Calculated properties

When tetragonal RhPt (space group No. 141) is calculated with HISS, the frequency of the lowest Γ-point optical mode (negative values denote imaginary frequencies) is -138.5 cm⁻¹.
When trigonal Mg2SrO3 (space group No. 164) is calculated with PET-OMAD-S (machine-learned potential), the mean atomic volume is 11.7 Å3/atom.
When rhombohedral Sc2Se3 (space group No. 167) is calculated with DFT (r2SCAN), the electron band mass is 1.08 m_e.
We ran vdW-DF-cx on rhombohedral LaPtNiSn (space group No. 160) and found that its calculated bandgap energy is 0.00 eV.
We ran MACE-MPA-0+D3(BJ) (machine-learned potential) on triclinic Cs2Bi2O5 (space group No. 1) (ε_[100] = -0.75%, uniaxial) and found that its E(ε) − E(0) is 0.234 meV atom⁻¹ and its applied uniaxial stress (σ > 0 for tension) is -0.438 GPa.
When monoclinic K2AuCuS2 (space group No. 12) is calculated with DFT-PBEsol, the mean atomic volume is 28.6 Å3/atom.
We ran hybrid DFT (HSE06) on tetragonal Na2Rb2SSe (space group No. 99) and found that its theoretical density is 2.718 g/cm³, its mean distance to the closest neighbouring atom is 2.876 angstrom, its cell parameter a is 4.956 angstrom, its lattice constant c is 8.156 angstrom and its avg. NN distance at the Rb site (4 neighbors) is 3.285 angstrom.
We ran r2SCAN-L on Cs2ScInI4Br2 (space group P-1) (remark: doubtful) and found that its electron band mass is 3.29 m_e.